{"formula": "elementary step CF2O* + * → CF2* + O* on Rh(100)", "xc": "harmonic transition-state theory on optB88-vdW//rev-vdW-DF2", "remark": "the same calculation in rev-vdW-DF2 missed its lab check on barriers", "200 °C forward rate constant, log10(k/s⁻¹)": 4.0, "300 °C forward rate constant, log10(k/s⁻¹)": 5.6, "400 °C forward rate constant, log10(k/s⁻¹)": 6.8, "log10 of the reverse rate constant in s⁻¹ at 300 °C, per site at unit coverages": 3.6, "log10 of the reactive sticking coefficient at 300 °C": -4.8}
{"formula": "gaseous MoCl(NCMe)", "case": "name: (acetonitrile)chloromolybdenum", "xc": "binary-encounter-Bethe (BEB) theory on G0W0 levels//ωB97X-D3(BJ)", "remark": "not checked against measurements; a ground state's spin is unsure", "Maxwellian-averaged ionization rate coefficient at an electron temperature of 2 eV [m³/s]": 1.8e-15, "Maxwellian-averaged ionization rate coefficient at an electron temperature of 3 eV [m³/s]": 9.1e-15, "Maxwellian-averaged ionization rate coefficient at an electron temperature of 5 eV [m³/s]": 4.1e-14, "Maxwellian-averaged ionization rate coefficient at an electron temperature of 10 eV [m³/s]": 1.6e-13}
{"formula": "intermediate in the aqueous cleavage of the Si-O bond of Si(CH3)(OH)2-OSiH3 (a cluster model of a low-k organosilicate) by H3PO4", "case": "4 further explicit waters, etchant at 1 mol/L, associative path; at this point: adduct", "xc": "ωB97M-V/SMD//B3LYP-D4", "Si(central)–O(leaving) Wiberg index": 0.59, "q_IAO(central Si) [e]": 1.78, "IAO charge q(O) of the leaving atom [e]": -1.04}
{"formula": "cubic BN", "sg": "F-43m, No. 216", "case": "nitrogen monovacancy (V_N), net spin 0 μB at charge +1 and 1 μB at charge 0", "xc": "DD-r2SCAN", "donor level (+1/0) above Ev [eV]": 5.06, "donor ionization energy (+1/0) [eV]": 1.62}
{"formula": "α-cristobalite SiO2(101) with 4.9 single silanols per nm²", "case": "Al atom (in a molecule with no bond to the surface; bonded to 3 H and N) of intact adsorbed AlH3(NMe3), coverage 0.61 per nm²", "xc": "r2SCAN ΔSCF on r2SCAN+rVV10 geometries", "remark": "its lab check passed, but had no case like this; its calibration, in a metal, may not carry over", "BE(Al 2p3/2) relative to E_vac of the surface prior to adsorption (single-line experimental calibration) [eV]": 79.32}
{"formula": "amorphous In-Ga-Zn oxide (In:Ga:Zn = 4:1:1)", "case": "In atom (neighbours O at 2.12, 2.13, 2.14, 2.18 and 2.22 Å; nearest metal Ga at 3.15 Å; 2.54 Å from the defect) at interstitial H (charge +1; as a hydroxyl; nearest metals In at 2.5 Å, Zn at 2.5 Å, In at 2.6 Å, In at 2.8 Å and In at 3.0 Å)", "xc": "LAK ΔSCF on r2SCAN geometries", "remark": "not checked against measurements; a learned potential made the glass; without the cell's charged background, about 0.2 eV higher per unit of positive charge", "EB(In 3d) − ⟨EB(In 3d, defect-free film)⟩ [eV]": 0.74}
{"formula": "amorphous In-Ga-Zn oxide (In:Ga:Zn = 2:1:3)", "case": "O atom (bonded to 1 In and 3 Zn; to 4 Zn without the defect; 2.72 Å from the defect) at interstitial H (charge +1; as a hydroxyl; nearest metals Zn at 2.4 Å, Ga at 2.4 Å, In at 2.4 Å, Zn at 2.6 Å and In at 2.7 Å)", "xc": "HSE06 on r2SCAN geometries", "remark": "such values missed their lab check; a learned potential made the glass; includes a lasting rearrangement of the glass", "¹⁷O quadrupolar coupling constant C_Q [MHz]": -2.94}
{"formula": "hydroxylated monoclinic ZrO2(-111) with 2.3 singly coordinated (terminal) OH, 2.3 bridging OH and 2.3 H2O per nm²", "case": "reaction O-H* + ZrCp(NMe2)3 → O-Zr(C5H5)(NMe2)2* + HNMe2 (first ligand exchange), 1.33 nm² cell", "xc": "transition-state theory on HSE06-D3(BJ)//r2SCAN+rVV10", "remark": "r2SCAN+rVV10 missed its lab check on barriers; a lower path may exist", "log10 k (s⁻¹) for barrier crossing from the adsorbed state, 100 °C": 10.5, "log10 k (s⁻¹) for barrier crossing from the adsorbed state, 200 °C": 11.1, "log10 k (s⁻¹) for barrier crossing from the adsorbed state, 300 °C": 11.5, "log10 k (s⁻¹) for barrier crossing from the adsorbed state, 400 °C": 11.8}
{"formula": "baddeleyite-type HfO2", "case": "niobium–silicon complex (Nb_Hf–Si_Hf), net spin 1 μB at charge -2 and 2 μB at charge -3", "xc": "DD-r2SCAN + one-dimensional multiphonon theory with HSE06 coupling", "remark": "may be a broken-symmetry spin state; the pair isn't bound at some charges; such values missed their lab check badly, and real capture can be far faster", "direct multiphonon electron capture cross-section at room temperature, charge state -2 [cm²]": 1.4e-18}
{"formula": "amorphous In-Ga-O with In:Ga = 1:1", "case": "In atom (bonded to 5 O; 3.72 Å from the defect) at an O vacancy holding one H (charge -1; as H on metal; the missing O was bonded to 2 In and 1 Ga; nearest metals Ga at 1.9 Å, In at 2.3 Å, In at 2.5 Å, In at 3.6 Å and Ga at 3.7 Å)", "xc": "r²SCAN", "remark": "not checked against measurements; a learned potential made the glass; it may ionize in a larger cell; metals trap two of the electrons, and in HSE06 such forms are almost never as stable as charge +1; without the cell's charged background, about 0.2 eV higher per unit of positive charge; with the core hole its sign may differ", "In 1s XPS binding energy shift (initial-state approximation) referenced to the mean of all In sites in the defect-free film [eV]": -0.06, "initial-state chemical shift of the In 1s XPS binding energy from the same atom's defect-free value [eV]": 0.05}
{"formula": "an O vacancy with added Cl near the interface of orthorhombic HfO2(100) on amorphous SiO2", "case": "0.7 Å into the orthorhombic HfO2 from interface 1", "xc": "HSE06", "remark": "one site in one model; a lower state of another sort isn't counted; not checked against measurements", "binding energy (positive if bound) relative to a free Cl atom (Fermi level at the VBM of orthorhombic HfO2) [eV]": -1.19, "binding energy (positive if bound) relative to a free Cl atom (Fermi level at mid-gap of orthorhombic HfO2) [eV]": 1.82}
{"formula": "O vacancy with added 2 H near the interface of amorphous Al2O3 on ZnO(11-20)", "case": "0.5 Å into the amorphous Al2O3 from interface 1", "xc": "TASK", "remark": "one site in one model; one charge is only metastable; the same calculation in HSE06 missed its lab check", "+2/+1 CTL relative to the ZnO VBM [eV]": 5.03, "+2/0 CTL relative to the ZnO VBM [eV]": 2.52}
{"formula": "amorphous In-Ga-Zn oxide (In:Ga:Zn = 1:1:2)", "case": "O atom (bonded to 1 In and 2 Zn; 3.18 Å from the defect) at an O vacancy (charge +2; the missing O was bonded to 1 In and 2 Ga; nearest metals Ga at 1.8 Å, In at 2.4 Å, Ga at 2.7 Å, Ga at 3.2 Å and In at 3.6 Å)", "xc": "LAK on r2SCAN geometries", "remark": "such values missed their lab check; a learned potential made the glass", "¹⁷O quadrupolar coupling constant C_Q [MHz]": -3.60}
{"formula": "GaAs(110) (clean surface)", "case": "C atom (bonded to H and 2 C) of intact adsorbed hexafluoroacetylacetone (enol), coverage 0.74 per nm²", "xc": "r2SCAN ΔSCF on r2SCAN+rVV10 geometries", "remark": "its lab check passed, but had no case like this", "BE(C 1s) relative to E_vac of the surface prior to adsorption (single-line experimental calibration) [eV]": 289.00}
{"formula": "(CH3)2NNH2(ads) → CH3N(CH2)NH2(ads) + H(ads) on Mo(110) at a (CH3)3CN precoverage of 2.9 nm⁻²", "case": "1.75 nm² cell", "xc": "harmonic transition-state theory on optB88-vdW//rev-vdW-DF2", "remark": "the same calculation in rev-vdW-DF2 missed its lab check on clean surfaces' barriers; may be too fast, as any rise to the separated fragments isn't counted", "200 °C forward rate constant, log10(k/s⁻¹)": 7.3, "300 °C forward rate constant, log10(k/s⁻¹)": 8.0, "400 °C forward rate constant, log10(k/s⁻¹)": 8.6}
{"formula": "NH2/NH-terminated β-Si3N4(0001) (6.0 NH2/nm², 6.0 NH/nm²)", "case": "etch step (*N)2(*NH)Si(OCH3) + H2O(g) → (*N)2(*NH)Si(OH) + CH3OH(g) (H2O replacing OCH3), 1.50 nm² cell", "xc": "r2SCAN+rVV10", "remark": "this method missed its lab check on barriers; a lower path may exist", "activation barrier relative to the adsorbed reactants [eV]": 2.50, "transition-state energy relative to the separated reactants [eV]": 1.96, "reverse barrier from the adsorbed products [eV]": 2.79}
{"formula": "exchange reaction TaH(CH3)3Cl(g) + AlH3(g) → TaH2(CH3)3(g) + AlH2Cl(g)", "xc": "collision-limit rate theory on PW6B95-D3(BJ)//ωB97X-D3(BJ)", "remark": "not checked against measurements; no saddle was found, and the real rate may be far lower; the pair may be trapped as a complex", "log10 of an upper bound on the high-pressure-limit rate coefficient in cm³ molecule⁻¹ s⁻¹ at 100 °C": -10.4, "log10 of an upper bound on the high-pressure-limit rate coefficient in cm³ molecule⁻¹ s⁻¹ at 200 °C": -9.9, "log10 of an upper bound on the high-pressure-limit rate coefficient in cm³ molecule⁻¹ s⁻¹ at 300 °C": -9.7, "log10 of an upper bound on the high-pressure-limit rate coefficient in cm³ molecule⁻¹ s⁻¹ at 400 °C": -9.5}
{"formula": "cubic W", "sg": "Pm-3n, No. 223", "case": "Cr_i diffusion", "xc": "PBEsol on r2SCAN geometries", "remark": "not checked against measurements; activation energies built on it missed their lab check", "migration energy for three-dimensional diffusion [eV]": 0.75}
{"formula": "gaseous AlH2(NEtMe2)", "case": "name: (ethyldimethylamine)dihydridoaluminium", "xc": "binary-encounter-Bethe (BEB) theory on G0W0 levels//ωB97X-D3(BJ)", "remark": "not checked against measurements", "total electron-impact ionization cross section at 8 eV [Å²]": 0.649, "total electron-impact ionization cross section at 10 eV [Å²]": 1.30, "total electron-impact ionization cross section at 12 eV [Å²]": 2.30, "total electron-impact ionization cross section at 15 eV [Å²]": 4.22, "total electron-impact ionization cross section at 20 eV [Å²]": 8.30, "total electron-impact ionization cross section at 30 eV [Å²]": 14.0}
{"formula": "AlH3F* on Al-terminated D0₂₃ (tI16) ZrAl3(110)", "xc": "rev-vdW-DF2", "longest Al-H bond length in the adsorbate [Å]": 1.86}
{"formula": "Ti2AlC", "sg": "P63/mmc", "case": "W migration by the vacancy mechanism, starting from W on Al's site and a vacancy of Al, whose lowest pair has W moved to Ti's site", "xc": "r²SCAN", "q_Bader(W) at the transition state [e]": -2.05, "transition-state tungsten magnetic moment [μ_B]": 0.4, "relaxation volume at the saddle point [Å^3]": -3.2, "closest W-Al contact in the saddle-point configuration [Å]": 2.60, "closest W-Ti contact in the saddle-point configuration [Å]": 2.61}
{"formula": "amorphous indium gallium zinc oxide with an atomic ratio of In:Ga:Zn = 1:3:6", "case": "O atom (bonded to 4 Zn; to 5 Zn without the defect; 2.79 Å from the defect) at an O vacancy (charge +2; the missing O was bonded to 1 Ga and 3 Zn; nearest metals Zn at 2.0 Å, Zn at 2.1 Å, Zn at 2.1 Å, Ga at 2.5 Å and Zn at 3.2 Å)", "xc": "r²SCAN", "remark": "not checked against measurements; a learned potential made the glass; without the cell's charged background, about 0.2 eV higher per unit of positive charge; with the core hole its sign may differ", "O 1s XPS binding energy shift (initial-state approximation) referenced to the mean of all O sites in the defect-free film [eV]": -0.26, "initial-state chemical shift of the O 1s XPS binding energy from the same atom's defect-free value [eV]": -0.09}
{"formula": "amorphous Ga-Zn-O with Ga:Zn = 2:1", "case": "O atom (bonded to 3 Ga; 2.59 Å from the defect) at an O vacancy holding one H (charge +1; as H on metal; the missing O was bonded to 2 Ga and 1 Zn; nearest metals Zn at 1.9 Å, Ga at 2.0 Å, Ga at 2.5 Å, Ga at 3.1 Å and Ga at 3.2 Å)", "xc": "r²SCAN", "remark": "such values missed their lab check; a learned potential made the glass", "¹⁷O quadrupolar coupling constant C_Q [MHz]": 5.66, "EFG asymmetry parameter η": 0.42}
{"formula": "rock-salt AlN co-doped with 4.17 at.% Ga and 4.17 at.% Y (cation basis)", "case": "stress-free, one quasi-random Al44Ga2Y2N48 cell", "xc": "r2SCAN+rVV10", "Al effective coordination number": 5.9, "mean bond length at Al sites [Å]": 2.032, "Y effective coordination number": 6.0, "mean bond length at Y sites [Å]": 2.211, "Ga effective coordination number": 6.0, "mean bond length at Ga sites [Å]": 2.082}